compound  symmetry  functional  heat of formation [eV atom⁻¹]
BaSrFe2Rh2P4  C222  PBEsol  -1.0